Computed values

1. MgPd5Cd2 (I4/mmm, no. 139), constrained to the MgPd5Zn2 lattice: r²SCAN electronic density of states near the Fermi level (within about 0.2 eV) 0.184 states/eV per atom, VRH shear modulus G 58.20 GPa, VRH Young's modulus 160.3 GPa, C11 304.7 GPa, C12 136.7 GPa, C13 211.4 GPa
2. Sr3Al2In4 (C2/m, no. 12): AM05 calculated energy gap 0.00 eV
3. CoNi3Se4 (P-43m, no. 215): PBEsol+DMFT maximum long-time d-shell magnetic moment in the paramagnetic phase 0.490 μB, max. instantaneous d moment 1.567 μB, effective mass enhancement 1.480
4. hexagonal perovskite BaNiO3, (11-20) in-plane biaxial strain of +1%: HSE06 calculated smallest direct gap 3.257 eV, energy relative to the unstrained structure 1.633 meV atom⁻¹, avg. in-plane stress (+ = tension) 2.190 GPa